Simulation summary

trigonal Co2IrTi3 in P-3m1 was studied in r2SCAN, where its transverse speed of sound in a polycrystal equals 3.176 km/s and its elastic Debye temperature equals 438.2 K. Within r2SCAN+SOC, tetragonal BBi2Sc4 (001) in I4/mmm (slab thickness = 15.0 Å) is found to have a density of states within about 0.2 eV of the Fermi level of 0.712 states/eV per atom. Within PBEsol, cubic Co4IrTi in F-43m is found to have a density of states within about 0.4 eV of the Fermi level of 1.258 states/eV per atom, a spin polarisation near the Fermi level of -51.41 % and a largest spin moment on one atom of 1.505 μB. Within PET-MAD-S 1.6 (machine-learned potential), selenium substituting for sulfur (Se(S)) in trigonal HfS2SnTe2 in P-3m1 (1 in every 8 substituted) (remark: doubtful: it includes the strain energy of another functional's geometry) is found to have a substitution energy of 0.1 eV.